compound, symmetry, system, observed, method, remark, result
ordered Sn0.5Ge0.5S2, -, sheet, -, HSE06@PBE, -, IP 7.02 eV
monoclinic ordered In0.8Ga0.2Sb, Cm, "Zn_In (site 3 of 4), 1 out of 12", -, DFT-PBEsol, -, energy of substitution 0.37 eV
orthorhombic IrCo2Ni (110), Pmmm, d_slab = 4.2 Å, -, PW91, not the ground state, specific surface energy 2.35 J/m²
monoclinic ordered Zr0.5Ti0.5Si2 (010), P21/m, d_slab = 3.6 Å, -, DFT-PBEsol, -, electronic DOS in a window of about ±0.2 eV centered on the Fermi energy 0.517 states/eV per atom
orthorhombic titanium orthosilicate (010), Pmc21, d_slab = 15.3 Å, -, DFT-PBEsol, -, EA 3.41 eV
Ti2Pt2GeSi, R3m, -, -, DFT-PBEsol, -, mean atomic volume 16.9 Å^3/atom
cubic Laves phase dysprosium dialuminide, -, -, "a = 7.835 Å (MgCu2 type, X-ray diffraction)", DFT-PBE, -, a-axis length 7.851 Å
rhombohedral yttrium monochloride, R-3m, "sheet, 3-layer stack", -, PBE+D3(BJ), -, average nearest-neighbor distance ⟨d_NN⟩ 2.762 Å; thickness excluding van der Waals radii 25.06 Å; mean interlayer spacing ⟨d⟩ 9.348 Å
InBi, F-43m, -, -, DFT (LDA), doubtful, electronic DOS in a window of about ±0.2 eV centered on the Fermi energy 0.073 states/eV per atom
rhombohedral GaAl6, R-3m, -, -, DFT-PBE, -, electronic DOS in a window of about ±0.4 eV centered on the Fermi energy 0.360 states/eV per atom
TiMoN2, P63/mmc, "(11-20) surface, 4.3 Å film", -, DFT (r2SCAN), -, work function 3.65 eV
erniggliite (Tl2As2SnS6), -, "neutral V_S, 33-site supercell", -, DFT-PBE, -, largest displacement of a host atom 0.401 Å